Calculated properties

r²SCAN+rVV10 predicts that initially bare RuAl(110), after adsorbing 8.0 S per nm² (1.00 nm² cell) (remark: from a provisional projection; r2SCAN+rVV10's magnetism here may be an artefact) has a mean S-Ru ICOHP (added S bonded to 1 Al and 2 Ru) of -3.04 eV, a mean S-Ru bond order ICOBI (added S bonded to 1 Al and 2 Ru) of 0.55, a mean S-Al ICOHP (added S bonded to 1 Al and 2 Ru) of -4.66 eV and a mean S-Al bond order ICOBI (added S bonded to 1 Al and 2 Ru) of 0.62.